First-principles data

Q: What does r2SCAN give for the Cl_O defect in melt-quenched amorphous InGaZnO4 (quench rate: 270 K/ps) (charge +1, as a chloride ion, with Cl bonded to Zn at 2.28 Å, Zn at 2.54 Å, In at 2.74 Å) (remark: a learned potential made the glass)?
A: The highest local vibrational mode frequency of the defect (harmonic, frozen host) is 254 cm-1 and the net charge on that Cl (Bader partitioning) is -0.64 e.

Task: estimate the r2SCAN result for interstitial fluorine in amorphous indium zinc oxide (In:Zn = 1:3) (charge -1, as a fluoride ion, with F bonded to Zn at 1.96 Å, Zn at 2.05 Å) (remark: a learned potential made the glass).
Answer: highest local vibrational mode frequency of the defect (harmonic, frozen host) 407 cm-1 and net charge on that F (Bader partitioning) -0.80 e

Task: estimate the r2SCAN result for oxygen interstitial (O_i) in a-In-Ga-Zn-O with In:Ga:Zn = 1:3:2 (charge -2, as an oxide ion, with O bonded to Ga at 1.86 Å, Zn at 1.94 Å, Zn at 2.02 Å, Zn at 2.43 Å) (remark: a learned potential made the glass).
Answer: highest local vibrational mode frequency of the defect (harmonic, frozen host) 658 cm-1 and net charge on that O (Bader partitioning) -1.32 e

Q: What does r2SCAN give for interstitial oxygen in amorphous indium zinc oxide (In:Zn = 2:1) (charge -2, as an oxide ion, with O bonded to Zn at 2.02 Å, In at 2.04 Å, In at 2.07 Å) (remark: a learned potential made the glass)?
A: The highest local vibrational mode frequency of the defect (harmonic, frozen host) is 624 cm-1 and the net charge on that O (Bader partitioning) is -1.29 e.

Q: What does r2SCAN give for oxygen interstitial (O_i) in amorphous In2O3 (charge -2, as an oxide ion, with O bonded to In at 2.13 Å, In at 2.17 Å, In at 2.20 Å, In at 2.21 Å) (remark: a learned potential made the glass)?
A: The highest local vibrational mode frequency of the defect (harmonic, frozen host) is 544 cm-1 and the net charge on that O (Bader partitioning) is -1.31 e.

Task: estimate the r2SCAN result for fluorine substituting for oxygen in amorphous indium gallium zinc oxide (In:Ga:Zn = 1:2:1) (charge +1, as a fluoride ion, with F bonded to Ga at 1.86 Å, Zn at 1.98 Å) (remark: a learned potential made the glass).
Answer: highest local vibrational mode frequency of the defect (harmonic, frozen host) 493 cm-1 and net charge on that F (Bader partitioning) -0.78 e

Q: What does r2SCAN give for interstitial Cl in amorphous In-Ga-Zn oxide (In:Ga:Zn = 4:2:3) (charge -1, as a chloride ion, with Cl bonded to Zn at 2.25 Å, In at 2.73 Å, Zn at 2.74 Å) (remark: a learned potential made the glass)?
A: The highest local vibrational mode frequency of the defect (harmonic, frozen host) is 303 cm-1 and the net charge on that Cl (Bader partitioning) is -0.67 e.

Task: estimate the r2SCAN result for chlorine substituting for oxygen in amorphous indium gallium zinc oxide (In:Ga:Zn = 5:1:6) (charge +1, as a chloride ion, with Cl bonded to Zn at 2.33 Å, Zn at 2.37 Å, Zn at 2.48 Å) (remark: a learned potential made the glass).
Answer: highest local vibrational mode frequency of the defect (harmonic, frozen host) 300 cm-1 and net charge on that Cl (Bader partitioning) -0.66 e

Task: estimate the r2SCAN result for interstitial F in amorphous In-Zn oxide (In:Zn = 5:1) (charge -1, as a fluoride ion, with F bonded to Zn at 1.94 Å, In at 2.15 Å) (remark: a learned potential made the glass).
Answer: highest local vibrational mode frequency of the defect (harmonic, frozen host) 456 cm-1 and net charge on that F (Bader partitioning) -0.80 e

Q: What does r2SCAN give for fluorine interstitial (F_i) in a-In-Ga-Zn-O with In:Ga:Zn = 1:3:6 (charge -1, as a fluoride ion, with F bonded to Zn at 1.98 Å, Zn at 1.98 Å) (remark: a learned potential made the glass)?
A: The highest local vibrational mode frequency of the defect (harmonic, frozen host) is 371 cm-1 and the net charge on that F (Bader partitioning) is -0.79 e.

Task: estimate the r2SCAN result for chlorine substituting for oxygen in amorphous indium gallium zinc oxide (In:Ga:Zn = 3:1:1) (charge +1, as a chloride ion, with Cl bonded to In at 2.49 Å, In at 2.58 Å, In at 2.91 Å) (remark: a learned potential made the glass).
Answer: highest local vibrational mode frequency of the defect (harmonic, frozen host) 276 cm-1 and net charge on that Cl (Bader partitioning) -0.65 e

Task: estimate the r2SCAN result for fluorine substituting for oxygen in amorphous indium gallium zinc oxide (In:Ga:Zn = 5:1:3) (charge +1, as a fluoride ion, with F bonded to Zn at 2.01 Å, Zn at 2.24 Å, In at 2.33 Å, In at 2.43 Å) (remark: a learned potential made the glass).
Answer: highest local vibrational mode frequency of the defect (harmonic, frozen host) 366 cm-1 and net charge on that F (Bader partitioning) -0.81 e

Q: What does r2SCAN give for interstitial oxygen in amorphous indium zinc oxide (In:Zn = 1:1) (charge -2, as an oxide ion, with O bonded to Zn at 1.95 Å, In at 2.13 Å, In at 2.21 Å, Zn at 2.38 Å) (remark: a learned potential made the glass)?
A: The highest local vibrational mode frequency of the defect (harmonic, frozen host) is 515 cm-1 and the net charge on that O (Bader partitioning) is -1.30 e.

Q: What does r2SCAN give for interstitial oxygen in amorphous indium zinc oxide (In:Zn = 1:2) (charge -2, as an oxide ion, with O bonded to Zn at 2.08 Å, In at 2.14 Å, In at 2.20 Å, In at 2.39 Å) (remark: a learned potential made the glass)?
A: The highest local vibrational mode frequency of the defect (harmonic, frozen host) is 486 cm-1 and the net charge on that O (Bader partitioning) is -1.29 e.

Q: What does r2SCAN give for fluorine substituting for oxygen in amorphous indium gallium zinc oxide (In:Ga:Zn = 3:2:1) (charge +1, as a fluoride ion, with F bonded to Ga at 1.91 Å, In at 2.21 Å) (remark: a learned potential made the glass)?
A: The highest local vibrational mode frequency of the defect (harmonic, frozen host) is 435 cm-1 and the net charge on that F (Bader partitioning) is -0.80 e.

Task: estimate the r2SCAN result for fluorine substituting for oxygen in amorphous indium gallium zinc oxide (In:Ga:Zn = 1:4:1) (charge -1, as a fluoride ion, with two electrons trapped near it, with F bonded to Ga at 1.90 Å, Ga at 2.11 Å) (remark: a learned potential made the glass; the ion has left its site, so it's more like an interstitial near a neutral vacancy).
Answer: highest local vibrational mode frequency of the defect (harmonic, frozen host) 425 cm-1 and net charge on that F (Bader partitioning) -0.80 e

Task: estimate the r2SCAN result for oxygen interstitial (O_i) in a-In-Ga-Zn-O with In:Ga:Zn = 1:1:2 (charge -2, as an oxide ion, with O bonded to Ga at 1.89 Å, Ga at 1.92 Å, Zn at 1.94 Å) (remark: a learned potential made the glass).
Answer: highest local vibrational mode frequency of the defect (harmonic, frozen host) 625 cm-1 and net charge on that O (Bader partitioning) -1.32 e

Task: estimate the r2SCAN result for N_O in a-Ga2O3 (charge -1, as a nitride ion, with N bonded to Ga at 1.81 Å, Ga at 1.83 Å, Ga at 1.85 Å) (remark: a learned potential made the glass).
Answer: highest local vibrational mode frequency of the defect (harmonic, frozen host) 884 cm-1 and net charge on that N (Bader partitioning) -1.64 e

Q: What does r2SCAN give for substitutional F on the O site in amorphous Ga-Zn-O (Ga:Zn = 1:2) (charge -1, as a fluoride ion, with two electrons trapped near it, with F bonded to Zn at 2.08 Å, Zn at 2.08 Å, Zn at 2.12 Å) (remark: a learned potential made the glass)?
A: The highest local vibrational mode frequency of the defect (harmonic, frozen host) is 318 cm-1 and the net charge on that F (Bader partitioning) is -0.81 e.

Q: What does r2SCAN give for substitutional F on the O site in amorphous Ga-Zn-O (Ga:Zn = 1:5) (charge +1, as a fluoride ion, with F bonded to Ga at 1.93 Å, Zn at 2.11 Å, Zn at 2.12 Å) (remark: a learned potential made the glass)?
A: The highest local vibrational mode frequency of the defect (harmonic, frozen host) is 399 cm-1 and the net charge on that F (Bader partitioning) is -0.79 e.

Q: What does r2SCAN give for nitrogen substituting for oxygen in amorphous indium gallium zinc oxide (In:Ga:Zn = 2:1:1) (charge -1, as a nitride ion, with N bonded to Ga at 1.85 Å, In at 2.04 Å, In at 2.08 Å) (remark: a learned potential made the glass)?
A: The highest local vibrational mode frequency of the defect (harmonic, frozen host) is 731 cm-1 and the net charge on that N (Bader partitioning) is -1.50 e.

Task: estimate the r2SCAN result for interstitial F in amorphous Ga-Zn oxide (Ga:Zn = 2:1) (charge -1, as a fluoride ion, with F bonded to Ga at 1.96 Å, Zn at 1.99 Å) (remark: a learned potential made the glass).
Answer: highest local vibrational mode frequency of the defect (harmonic, frozen host) 404 cm-1 and net charge on that F (Bader partitioning) -0.79 e

Q: What does r2SCAN give for substitutional F on the O site in amorphous In-Ga-O (In:Ga = 3:1) (charge +1, as a fluoride ion, with F bonded to Ga at 1.96 Å, In at 2.21 Å, Ga at 2.30 Å) (remark: a learned potential made the glass)?
A: The highest local vibrational mode frequency of the defect (harmonic, frozen host) is 394 cm-1 and the net charge on that F (Bader partitioning) is -0.81 e.

Task: estimate the r2SCAN result for Cl on O's site in amorphous In-Ga-Zn oxide (In:Ga:Zn = 2:2:1) (charge -1, as a chloride ion, with two electrons trapped near it, with Cl bonded to In at 2.62 Å, In at 2.68 Å, In at 2.80 Å) (remark: a learned potential made the glass; in a larger cell the conduction band may take its electrons).
Answer: highest local vibrational mode frequency of the defect (harmonic, frozen host) 247 cm-1 and net charge on that Cl (Bader partitioning) -0.70 e

Task: estimate the r2SCAN result for interstitial fluorine in amorphous indium gallium oxide (In:Ga = 1:1) (charge -1, as a fluoride ion, with F bonded to Ga at 1.94 Å, Ga at 1.97 Å) (remark: a learned potential made the glass).
Answer: highest local vibrational mode frequency of the defect (harmonic, frozen host) 426 cm-1 and net charge on that F (Bader partitioning) -0.79 e

Q: What does r2SCAN give for interstitial O in amorphous In-Ga-Zn oxide (In:Ga:Zn = 4:1:1) (charge -2, as an oxide ion, with O bonded to Ga at 1.82 Å, Zn at 1.98 Å, In at 2.12 Å) (remark: a learned potential made the glass)?
A: The highest local vibrational mode frequency of the defect (harmonic, frozen host) is 643 cm-1 and the net charge on that O (Bader partitioning) is -1.30 e.

Q: What does r2SCAN give for oxygen interstitial (O_i) in a-In-Ga-Zn-O with In:Ga:Zn = 3:1:2 (charge -2, as an oxide ion, with O bonded to Zn at 1.93 Å, Zn at 1.95 Å, Zn at 1.99 Å, In at 2.24 Å) (remark: a learned potential made the glass)?
A: The highest local vibrational mode frequency of the defect (harmonic, frozen host) is 549 cm-1 and the net charge on that O (Bader partitioning) is -1.30 e.

Task: estimate the r2SCAN result for substitutional Cl on the O site in amorphous In-Ga-O (In:Ga = 1:2) (charge -1, as a chloride ion, with two electrons trapped near it, with Cl bonded to Ga at 2.26 Å, In at 2.68 Å, In at 2.76 Å) (remark: a learned potential made the glass; in a larger cell the conduction band may take its electrons).
Answer: highest local vibrational mode frequency of the defect (harmonic, frozen host) 280 cm-1 and net charge on that Cl (Bader partitioning) -0.66 e

Task: estimate the r2SCAN result for chlorine substituting for oxygen in amorphous indium gallium zinc oxide (In:Ga:Zn = 1:1:4) (charge +1, as a chloride ion, with Cl bonded to Zn at 2.32 Å, Zn at 2.44 Å, In at 2.69 Å, In at 2.93 Å) (remark: a learned potential made the glass).
Answer: highest local vibrational mode frequency of the defect (harmonic, frozen host) 261 cm-1 and net charge on that Cl (Bader partitioning) -0.64 e

Q: What does r2SCAN give for substitutional F on the O site in amorphous In-Ga-O (In:Ga = 1:5) (charge -1, as a fluoride ion, with two electrons trapped near it, with F bonded to Ga at 1.85 Å, In at 2.23 Å) (remark: a learned potential made the glass; the ion has left its site, so it's more like an interstitial near a neutral vacancy)?
A: The highest local vibrational mode frequency of the defect (harmonic, frozen host) is 486 cm-1 and the net charge on that F (Bader partitioning) is -0.78 e.